Simulation summary

compound & symmetry & system & theory & remark & result \\
\hline
gaseous ZrHF & - & name: fluorohydridozirconium & CCSD(T)//ωB97X-D3(BJ) & not checked against measurements & vertical IP 7.14 eV; adiabatic ionization energy 7.04 eV \\
amorphous Al$_{2}$O$_{3}$ with 7.2 OH/nm² & - & reaction O-H* + Ru(tmm)(CO)3 → O-Ru(CO)3(tmm·H)* (Ru(tmm)(CO)3 = tricarbonyl(trimethylenemethane)ruthenium) at a full inhibitor layer of acetylacetone (enol) (bound by Hacac + OH* → C5H7O2* + H2O; 3.6 per nm²), 10 Pa gas pressure, 1.11 nm² cell & transition-state theory on rev-vdW-DF2//r2SCAN+rVV10 & not checked against measurements; a higher saddle may lie on the way; a surface atom is drawn up, over an unknown barrier; an unconfirmed saddle; one patch of a glass that a learned potential made; the product can fall back, so it assumes a further step that takes 1 s; the slab has a lower form; with estimated vibrations & log₁₀ of the net reaction rate per surface site (s⁻¹) at 150 °C, side reactions ignored -35.3; log₁₀ of the net reaction rate per surface site (s⁻¹) at 250 °C, side reactions ignored -31.2; log₁₀ of the net reaction rate per surface site (s⁻¹) at 350 °C, side reactions ignored -28.5 \\
GeSi$_{3}$ & No. 115 & yttrium replacing germanium (Y$_{\mathrm{Ge}}$), chemically ordered alloy, elemental reservoirs (Δμ$_{i}$ = 0 for all species) & r2SCAN with HSE06 band edges & not converged with the cell's size; not checked against measurements & E$_{form}$ (E$_{F}$ at midgap) 2.30 eV; defect charge state q (E$_{F}$ at midgap) -1 e \\
oxidation of the Ge–Si bond in the SiGe cluster model GeH(GeH$_{3}$)$_{2}$-SiH$_{3}$ by H$_{2}$O$_{2}$ in aqueous solution & - & reactants plus 3 explicit H2O, etchant conc. 1 M, multistep oxidative route & ωB97M-V/SMD//B3LYP-D4 & this method missed its lab check; ωB97M-V's barriers for Ge and SiGe are far above those from measured etch rates & free energy of activation ΔG$_{act}$ (25 °C, max. rise from reactants or any prior minimum) 131.6 kJ/mol; log10 of the reaction rate per bond in 1/s from the Eyring equation at 25 °C with 1 M etchant -10.3; common logarithm of the per-bond second-order rate constant k$_{2}$ in L mol⁻¹ s⁻¹ (Eyring theory, 25 °C, infinite dilution) -10.3 \\